Calculated properties

According to r²SCAN+rVV10, a surface W atom (bonded to H and 10 W, and to O of the adsorbate; 0.1 Å above the adsorbate-free surface's top heavy atom) beside the adsorbed product of the step H2O → OH* + H* (H2O dissociates at a bond to H) on adsorbate-free W(110) (coverage 0.88 per nm²) (remark: the product may have lower forms) has a r(W-H) of 2.04 angstrom, a shortest W–W bond length of 2.69 angstrom, a longest W–W bond of 3.18 angstrom and a W(surface)-O(adsorbate) bond distance of 2.25 angstrom.